compound  symmetry  case  functional  remark  result
InAlO3(1 0 0) slab  C2/m  slab thickness = 12.8 Å  r2SCAN meta-GGA  -  computed energy gap 3.01 eV
Au3Cu  -  slab cut parallel to the (111) plane, slab thickness of about 9 Å  DFT (PBE)  doubtful  mean density of states in a window of roughly ±0.2 eV centred on EF 0.222 states/eV per atom
α-tin monoselenide  -  freestanding sheet, number of layers: 1  rev-vdW-DF2  -  average nearest-neighbor distance 2.725 angstrom; height difference Δz between the highest and lowest atoms 2.805 angstrom; unit-cell parameter a 4.264 angstrom; length of lattice vector b 4.367 angstrom
InAlPAs  Pmm2  neutral As-on-P antisite, 32-atom cell, from the pure elements  PW91  doubtful: it includes the strain energy of another functional's geometry  formation energy 0.12 eV